DFT results

Ga<sub>2</sub>O<sub>3</sub> in the amorphous phase, O atom (bonded to 3 Ga; 2.90 Å from the defect) at an O vacancy holding one H (charge -1; as H on metal; the missing O was bonded to 3 Ga; nearest metals Ga at 2.0 Å, Ga at 2.0 Å, Ga at 2.6 Å, Ga at 2.7 Å and Ga at 3.0 Å)
functional: DFT (r2SCAN)
remark: such values missed their lab check; a learned potential made the glass; metals trap two of the electrons
C_Q(¹⁷O): 4.12 MHz
quadrupole asymmetry parameter η: 0.54

amorphous In-Ga-Zn oxide (In:Ga:Zn = 3:2:1), O atom (bonded to 3 In and 1 Ga; 3.98 Å from the defect) at interstitial H (charge -1; as a hydroxyl; nearest metals Zn at 2.2 Å, Zn at 2.4 Å, Zn at 2.5 Å, In at 3.0 Å and In at 3.1 Å)
functional: LAK on r2SCAN geometries
remark: such values missed their lab check; a learned potential made the glass; the structure isn't a minimum in HSE06; it may ionize in a larger cell; metals trap two of the electrons, and in HSE06 such forms are almost never as stable as charge +1; the sign means little, as η is near 1
C_Q(¹⁷O): -2.47 MHz

non-crystalline In–Ga–Zn oxide with [In]:[Ga]:[Zn] = 1:4:1, O atom (bonded to 2 Ga and 1 Zn at 1.82 to 1.94 Å), pristine, quenched model 7
functional: DFT (r2SCAN)
remark: such values missed their lab check; a learned potential made the glass
C_Q(¹⁷O): 5.64 MHz
quadrupole asymmetry parameter η: 0.37

non-crystalline In–Ga–Zn oxide with [In]:[Ga]:[Zn] = 2:1:2, O atom (bonded to 2 In, 1 Ga and 1 Zn; 3.55 Å from the defect) at interstitial H (charge -1; as a hydroxyl; nearest metals Ga at 2.3 Å, Ga at 2.5 Å, Ga at 2.6 Å, Zn at 2.6 Å and In at 2.6 Å)
functional: LAK on r2SCAN geometries
remark: such values missed their lab check; a learned potential made the glass; metals trap two of the electrons, and in HSE06 such forms are almost never as stable as charge +1; includes a lasting rearrangement of the glass
C_Q(¹⁷O): 1.76 MHz

amorphous In-Ga-Zn oxide (In:Ga:Zn = 2:1:1), O atom (bonded to 3 In; to 4 In without the defect; 3.32 Å from the defect) at an O vacancy holding two H (charge 0; as two H on metals; the missing O was bonded to 1 In, 2 Ga and 1 Zn; nearest metals Ga at 1.7 Å, Zn at 1.8 Å, In at 2.2 Å, Ga at 3.1 Å and In at 3.7 Å)
functional: LAK on r2SCAN geometries
remark: such values missed their lab check; a learned potential made the glass
C_Q(¹⁷O): 2.77 MHz

non-crystalline In–Ga–Zn oxide with [In]:[Ga]:[Zn] = 2:1:3, O atom (bonded to 4 Zn; 2.51 Å from the defect) at an O vacancy holding one H (charge -1; as H on metal; the missing O was bonded to 2 In and 2 Zn; nearest metals In at 1.4 Å, In at 2.3 Å, Zn at 2.4 Å, Zn at 3.1 Å and Zn at 3.1 Å)
functional: LAK on r2SCAN geometries
remark: such values missed their lab check; a learned potential made the glass; it may ionize in a larger cell; metals trap two of the electrons, and in HSE06 such forms are almost never as stable as charge +1; the sign means little, as η is near 1
C_Q(¹⁷O): -1.23 MHz

amorphous gallium-zinc oxide (2:1 Ga:Zn), O atom (bonded to 3 Ga; 3.05 Å from the defect) at interstitial H (charge +1; as a hydroxyl; nearest metals Ga at 2.4 Å, Ga at 2.6 Å, Zn at 2.6 Å, Ga at 2.6 Å and Zn at 3.2 Å)
functional: DFT (r2SCAN)
remark: such values missed their lab check; a learned potential made the glass
C_Q(¹⁷O): 4.27 MHz
quadrupole asymmetry parameter η: 0.43

amorphous Ga-Zn oxide (Ga:Zn = 5:1), O atom (bonded to 2 Ga and 1 Zn; 3.27 Å from the defect) at an O vacancy (charge +2; the missing O was bonded to 3 Ga; nearest metals Ga at 2.2 Å, Ga at 2.4 Å, Ga at 2.5 Å, Ga at 2.5 Å and Ga at 2.8 Å)
functional: LAK on r2SCAN geometries
remark: such values missed their lab check; a learned potential made the glass; includes a lasting rearrangement of the glass
C_Q(¹⁷O): 5.40 MHz

amorphous gallium-zinc oxide (1:1 Ga:Zn), O atom (bonded to 2 Ga and 2 Zn; 3.73 Å from the defect) at an O vacancy holding one H (charge -1; as H on metal; the missing O was bonded to 1 Ga and 3 Zn; nearest metals Zn at 1.7 Å, Zn at 1.9 Å, Ga at 2.2 Å, Zn at 2.6 Å and Ga at 3.2 Å)
functional: HSE06 on r2SCAN geometries
remark: such values missed their lab check; a learned potential made the glass; metals trap two of the electrons
C_Q(¹⁷O): 2.39 MHz

amorphous In-Ga oxide (In:Ga = 3:1), O atom (bonded to 2 In and 1 Ga; to 3 In and 1 Ga without the defect; 2.76 Å from the defect) at an O vacancy (charge +2; the missing O was bonded to 2 In and 1 Ga; nearest metals Ga at 2.0 Å, In at 2.5 Å, In at 3.0 Å, In at 3.2 Å and Ga at 3.4 Å)
functional: HSE06 on r2SCAN geometries
remark: such values missed their lab check; a learned potential made the glass; includes a lasting rearrangement of the glass; the sign means little, as η is near 1
C_Q(¹⁷O): 5.32 MHz

amorphous In-Ga-Zn oxide (In:Ga:Zn = 1:3:6), O atom (bonded to 1 In, 1 Ga and 2 Zn at 1.83 to 2.36 Å), defect-free, quenched sample 7
functional: DFT (r2SCAN)
remark: such values missed their lab check; a learned potential made the glass
C_Q(¹⁷O): -3.51 MHz
quadrupole asymmetry parameter η: 0.55

amorphous indium-zinc oxide (2:1 In:Zn), O atom (bonded to 4 In; 3.50 Å from the defect) at interstitial H (charge -1; as a hydroxyl; nearest metals In at 2.4 Å, In at 2.5 Å, In at 2.6 Å, Zn at 2.6 Å and In at 2.9 Å)
functional: HSE06 on r2SCAN geometries
remark: such values missed their lab check; a learned potential made the glass; the structure isn't a minimum in HSE06; it may ionize in a larger cell; metals trap two of the electrons, and in HSE06 such forms are almost never as stable as charge +1; includes a lasting rearrangement of the glass
C_Q(¹⁷O): -2.98 MHz

amorphous In-Ga-Zn oxide (In:Ga:Zn = 1:1:4), O atom (bonded to 1 In and 3 Zn; 3.38 Å from the defect) at interstitial H (charge +1; as a hydroxyl; nearest metals Zn at 2.4 Å, Zn at 2.4 Å, Zn at 2.4 Å, Zn at 2.6 Å and In at 2.7 Å)
functional: LAK on r2SCAN geometries
remark: such values missed their lab check; a learned potential made the glass; includes a lasting rearrangement of the glass; the sign means little, as η is near 1
C_Q(¹⁷O): 1.55 MHz

amorphous InGaZnO4 of low density (4.75 g/cm³), O atom (of a hydroxyl; neighbours Zn at 1.98 Å (which has 4 O), Zn at 2.10 Å (3 O), In at 2.44 Å (5 O); H at 0.976 Å; 0.98 Å from the defect) at two interstitial H from a split H2 (charge 0; as one H on metal and a hydroxyl; the metals nearest to either H are In at 1.7 Å, Zn at 2.4 Å, Zn at 2.4 Å, In at 2.8 Å and Zn at 3.4 Å)
functional: LAK on r2SCAN geometries
remark: such values missed their lab check; a learned potential made the glass; the structure isn't a minimum in HSE06
C_Q(¹⁷O): -5.99 MHz
quadrupole asymmetry parameter η: 0.32

amorphous In2O3, O atom (bonded to 4 In; 3.20 Å from the defect) at interstitial H (charge -1; as H on metal; nearest metals In at 1.9 Å, In at 2.7 Å, In at 2.9 Å, In at 3.1 Å and In at 3.2 Å)
functional: LAK on r2SCAN geometries
remark: such values missed their lab check; a learned potential made the glass; usually not the lowest form at this charge
C_Q(¹⁷O): 3.64 MHz

amorphous indium-zinc oxide (1:2 In:Zn), O atom (bonded to 1 In and 3 Zn; 3.46 Å from the defect) at interstitial H (charge +1; as a hydroxyl; nearest metals Zn at 2.4 Å, Zn at 2.5 Å, Zn at 2.5 Å, In at 2.6 Å and Zn at 2.6 Å)
functional: HSE06 on r2SCAN geometries
remark: such values missed their lab check; a learned potential made the glass
C_Q(¹⁷O): -2.43 MHz

amorphous indium-gallium oxide (1:1 In:Ga), O atom (bonded to 2 In and 1 Ga; 3.31 Å from the defect) at an O vacancy holding one H (charge +1; as H on metal; the missing O was bonded to 1 In and 2 Ga; nearest metals Ga at 1.9 Å, In at 2.2 Å, Ga at 2.4 Å, Ga at 2.9 Å and Ga at 3.5 Å)
functional: DFT (r2SCAN)
remark: such values missed their lab check; a learned potential made the glass
C_Q(¹⁷O): 4.65 MHz
quadrupole asymmetry parameter η: 0.58

amorphous gallium-zinc oxide (1:2 Ga:Zn), O atom (bonded to 1 Ga and 2 Zn; 3.60 Å from the defect) at interstitial H (charge +1; as a hydroxyl; nearest metals Zn at 2.4 Å, Zn at 2.5 Å, Ga at 2.6 Å, Zn at 2.7 Å and Ga at 3.4 Å)
functional: HSE06 on r2SCAN geometries
remark: such values missed their lab check; a learned potential made the glass; includes a lasting rearrangement of the glass
C_Q(¹⁷O): 4.03 MHz

non-crystalline In–Ga–Zn oxide with [In]:[Ga]:[Zn] = 1:1:2, O atom (bonded to 3 In and 1 Ga at 1.89 to 2.39 Å), pristine, quenched model 7
functional: HSE06 on r2SCAN geometries
remark: such values missed their lab check; a learned potential made the glass
C_Q(¹⁷O): 2.20 MHz

non-crystalline In–Ga–Zn oxide with [In]:[Ga]:[Zn] = 3:1:1, O atom (bonded to 4 In; 3.13 Å from the defect) at an O vacancy (charge +2; the missing O was bonded to 2 In, 1 Ga and 1 Zn; nearest metals Zn at 2.3 Å, In at 2.5 Å, In at 2.7 Å, Ga at 2.9 Å and In at 3.1 Å)
functional: DFT (r2SCAN)
remark: such values missed their lab check; a learned potential made the glass
C_Q(¹⁷O): 2.04 MHz
quadrupole asymmetry parameter η: 0.45

amorphous indium-gallium oxide (1:2 In:Ga), O atom (of a hydroxyl; neighbours Ga at 1.86 Å (which has 5 O), In at 2.28 Å (5 O); H at 0.973 Å; 0.97 Å from the defect) at interstitial H (charge +1; as a hydroxyl; nearest metals Ga at 2.5 Å, In at 2.9 Å, In at 2.9 Å, Ga at 3.0 Å and Ga at 3.2 Å)
functional: HSE06 on r2SCAN geometries
remark: such values missed their lab check; a learned potential made the glass; the structure isn't a minimum in HSE06
C_Q(¹⁷O): 7.62 MHz
quadrupole asymmetry parameter η: 0.75

amorphous indium-zinc oxide (1:5 In:Zn), O atom (bonded to 2 In and 2 Zn; 3.25 Å from the defect) at an O vacancy (charge 0; the missing O was bonded to 1 In and 3 Zn; nearest metals Zn at 1.7 Å, Zn at 1.7 Å, Zn at 1.7 Å, In at 2.5 Å and In at 3.4 Å)
functional: LAK on r2SCAN geometries
remark: such values missed their lab check; a learned potential made the glass; the sign means little, as η is near 1
C_Q(¹⁷O): 1.67 MHz

amorphous indium-gallium oxide (1:5 In:Ga), O atom (neighbours Ga at 1.84 Å (which has 4 O), Ga at 1.89 Å (4 O), Ga at 2.24 Å (5 O); 3.41 Å from the defect) at an O vacancy holding one H (charge +1; as H on metal; the missing O was bonded to 3 Ga; nearest metals Ga at 1.8 Å, Ga at 2.0 Å, Ga at 2.1 Å, Ga at 3.1 Å and Ga at 3.6 Å)
functional: LAK on r2SCAN geometries
remark: such values missed their lab check; a learned potential made the glass
C_Q(¹⁷O): 5.30 MHz
quadrupole asymmetry parameter η: 0.87

non-crystalline In–Ga–Zn oxide with [In]:[Ga]:[Zn] = 4:1:1, O atom (bonded to 4 In; 3.12 Å from the defect) at an O vacancy with one H 3.7 Å away (charge -1; as H on metal; the missing O was bonded to 4 In; the metals nearest to the vacant site are Ga at 1.7 Å, In at 1.7 Å, In at 1.8 Å, In at 3.2 Å and Zn at 3.6 Å)
functional: HSE06 on r2SCAN geometries
remark: such values missed their lab check; a learned potential made the glass; it may ionize in a larger cell; metals trap two of the electrons, and in HSE06 such forms are almost never as stable as charge +1
C_Q(¹⁷O): 1.85 MHz